Simulation summary

compound; symmetry; system; method; remark; net spin moment [Bohr magnetons per atom]
ordered Ba0.75Ca0.25RuO3; Amm2; -; MS-PBEl; doubtful; 0.4
Eu5Pd2; C2/c; -; PBEsol; -; 5.1
Hf4Fe(100) slab; I4/m; d_slab = 7.7 Å; r2SCAN+rVV10; -; 0.2
Hf2MnO3; P-62c; -; HSE06; -; 0.5